DFT results

With MS2, we obtain for RuSi₂ (P4/mmm, tetragonal) a computed energy band gap of 0.00 eV. Calculations on PbIrF6 (R-3) with HISS (remark: doubtful: it relaxed to a cell whose proportions differ from the given one's by over 8%) yield a computed energy band gap of 3.19 eV. With DFT (r2SCAN), we obtain for Zr₂CuAs₄ (P4̄m2, tetragonal) (+1.5% biaxial strain in the (001) plane) a computed energy band gap of 0.00 eV. Calculations on YIrCoSi₂ (I4̄m2, tetragonal) (on the lattice of CaIrCoSi2) with optPBE-vdW yield a computed energy band gap of 0.00 eV.